Simulation summary

## bare Mo(110), surface Mo atom (bonded to 10 Mo, and to Cl and W of the adsorbate; 0.1 Å above the adsorbate-free surface's top heavy atom) beside the adsorbed product of the step WCl5 → WCl4* + Cl*, coverage 0.89 per nm²
r²SCAN ΔSCF on r²SCAN+rVV10 geometries results
remark: its lab check passed, but had no case like this; the product may have lower forms
Mo 3d5/2 binding energy (referenced to the Fermi level, calibrated to one measured line): 227.86 eV
molybdenum 3d5/2 core-electron binding energy shift (ΔCEBE) from the same level in the substrate: -0.03 eV
Mo 3d5/2 core-level shift excluding final-state screening, relative to the same line of the substrate: 0.11 eV
Mo 3d5/2 final-state shift vs. the substrate line: -0.14 eV